With DFT (PBEsol), we obtain for Cd₃BiCl₃ in Pm (remark: doubtful: the cells may differ in a second way, such as a distortion that only some of them made, so their differences needn't come from the stated change) a bulk elastic modulus of 15 GPa.